DFT results

Formula  Space group  Case  Functional  Volume [Å³/atom]
AuIn2Sn2Sb  P2/m  1 + 1 superlattice  DFT-r2SCAN  27.8